First-principles data

With optB88-vdW//rev-vdW-DF2, we obtain for the reaction Ru(CH3)Cp(CO)2* → Ru(cyclo[CCHCHCHCH])(CH3)(CO)2* + H* on Ru(0001) precovered with 6.3 CH3 per nm² (1.59 nm² cell) (remark: the same calculation in rev-vdW-DF2 missed its lab check on clean surfaces' barriers; the layer rearranges into a higher form than its reference, and a lower one may exist; the search may have missed a lower arrangement of the layer; any barrier to entering the layer is left out) an apparent activation energy relative to the gas-phase reactant of -0.82 eV. Calculations on the reaction MoCp2Cl2* → MoCpCl2* + (Cp)* on Mo(110) precovered with 9.1 NH per nm² (slab cell with a surface area of 1.75 nm²) with optB88-vdW//rev-vdW-DF2 (remark: the same calculation in rev-vdW-DF2 missed its lab check on clean surfaces' barriers; the layer has a lower arrangement that the search missed; the layer rearranges into a higher form than its reference, and a lower one may exist; any barrier to entering the layer is left out; only an estimate, as no saddle converged) yield an apparent activation energy relative to the gas-phase reactant of -0.77 eV. With r²SCAN+rVV10//rev-vdW-DF2, we obtain for HCOOH* dissociation to HCOO* and H* on the Rh(211) surface at a Cp precoverage of 1.7 nm⁻² (slab cell with a surface area of 1.78 nm²) (remark: the same calculation in rev-vdW-DF2 missed its lab check on clean surfaces' barriers; the search may have missed a lower arrangement of the layer; any barrier to entering the layer is left out; the slab's lower magnetic state isn't used) an apparent activation energy relative to the gas-phase reactant of -0.90 eV.